{"formula": "Al₃Cu₉Ge", "sg": "P4̄3m", "xc": "PBEsol", "density [g/cc]": 7.48, "decomposition energy (negative if stable) [meV atom⁻¹]": 24, "total density of states (TDOS) at E_F [per eV per atom]": 0.19}